hexagonal AuGa (space group P-6m2); LAK; density of states within about 0.2 eV of the Fermi level 0.289 states/eV per atom; mean Fermi velocity 11.22 10⁵ m/s
orthorhombic TiAl5 (space group Amm2); SOGGA11; density of states within about 0.2 eV of the Fermi level 0.605 states/eV per atom; Drude plasma energy (mean over directions) 5.257 eV; resistivity times mean free path, ρλ (mean over directions) 11.13 10⁻¹⁶ Ω m²
trigonal WRuAl (space group P3112); HSE06; density of states within about 0.2 eV of the Fermi level 0.389 states/eV per atom
orthorhombic WRuIr2 (space group Ama2); HSE06 (remark: doubtful); density of states within about 0.2 eV of the Fermi level 0.312 states/eV per atom
orthorhombic Cu3Al (space group Imm2), on the lattice of Ag3Al; SOGGA; density of states within about 0.2 eV of the Fermi level 0.355 states/eV per atom; mean Fermi velocity 8.439 10⁵ m/s
tetragonal YRu2P2 (space group I4/mmm); HSE12s; density of states within about 0.2 eV of the Fermi level 0.265 states/eV per atom
W2RuPt (space group P4/mmm); LDA (remark: doubtful); density of states within about 0.2 eV of the Fermi level 0.471 states/eV per atom
orthorhombic TaW3Ru2 (space group Cmmm), on the lattice of TaW3Ag2; MGGAC; density of states within about 0.2 eV of the Fermi level 1.190 states/eV per atom
monoclinic LaY3Sb2Se2 (space group Pm); HSE06; density of states within about 0.2 eV of the Fermi level 0.326 states/eV per atom
tetragonal ZnZr3Ti2 (space group P4/mmm); PBEsol; density of states within about 0.2 eV of the Fermi level 1.303 states/eV per atom; shear modulus (Hill average) 32.31 GPa; Young's modulus (Hill average) 87.80 GPa; elastic constant C11 143.5 GPa; elastic constant C12 64.20 GPa; elastic constant C13 98.71 GPa
tetragonal CaLu2Au3 (space group P4/mmm); rSCAN; density of states within about 0.2 eV of the Fermi level 0.568 states/eV per atom
Ru2IrNi2Al5 (space group P4mm); PBEsol; density of states within about 0.2 eV of the Fermi level 0.429 states/eV per atom; shear modulus (Hill average) 108.0 GPa; Young's modulus (Hill average) 275.4 GPa; elastic constant C11 306.1 GPa; elastic constant C12 159.5 GPa; elastic constant C13 139.2 GPa
orthorhombic LaRuC2 (space group Amm2); vdW-DF2; density of states within about 0.2 eV of the Fermi level 0.437 states/eV per atom; mean Fermi velocity 3.637 10⁵ m/s; Drude plasma energy (mean over directions) 3.514 eV; resistivity times mean free path, ρλ (mean over directions) 17.03 10⁻¹⁶ Ω m²
trigonal ZrTaAlC (space group P-3m1); SCAN+rVV10; density of states within about 0.2 eV of the Fermi level 0.316 states/eV per atom; energy relative to the P63mc structure 44.42 meV/atom
In3SbSe2 (space group I4/mmm), +2.4% uniaxial strain along [110], other dimensions held; PBEsol; density of states within about 0.2 eV of the Fermi level 0.332 states/eV per atom; energy relative to the unstrained cell 4.284 meV/atom; uniaxial stress, positive in tension 2.139 GPa
cubic Cr6AlGe (space group Pm-3), on the lattice of Mo6AlGe; r2SCAN; density of states within about 0.2 eV of the Fermi level 0.815 states/eV per atom